DFT results

amorphous Al57Si43 oxynitride with 49% N by r2SCAN+rVV10 (remark: a learned potential made the glass) → electronic dielectric constant 3.43, static dielectric constant 9.03
a-Si₃N₄, substitutional sulfur on the silicon site (SSi), mean over sites, Fermi level at the valence band's top, against orthorhombic S8 and Si by r2SCAN (remark: the same calculation in HSE06 failed its lab check in oxides; a learned potential made the glass) → formation energy (charge +2) 5.41 eV, formation energy (charge +1) 5.74 eV, formation energy (charge 0) 5.62 eV, formation energy (charge -1) 7.71 eV
a-NbO (atomic ratio Nb:O = 28.6:71.4), substitutional silver on the niobium site (AgNb) by HSE06 (remark: this method failed its lab check; a learned potential made the glass) → standard deviation over sites of the transition level above valence band (0/-1) 0.42 eV, standard deviation over sites of the transition level above valence band (-1/-2) 0.26 eV, standard deviation over sites of the transition level above valence band (-2/-3) 0.13 eV, standard deviation over sites of the transition level above valence band (-3/-4) 0.24 eV, standard deviation over sites of the transition level above valence band (0/-2) 0.17 eV, standard deviation over sites of the transition level above valence band (-1/-3) 0.19 eV
a-HfTaZrOx (Hf:Ta:Zr = 58:33:9) by r2SCAN (remark: a learned potential made the glass) → static dielectric constant 18.931